Ga2 Ni5 Sb1(100) slab (I4/mmm), thickness t = 9.3 Å | r2SCAN+rVV10 | work function 4.80 eV
Ba6 Ge1 O2 Si1 (I-42m) | PBEsol (remark: doubtful: the cell and its end members may not have kept one structure) | mixing energy relative to Ba<sub>3</sub>GeO and Ba<sub>3</sub>SiO in the I4/mcm structure 0.048 meV per atom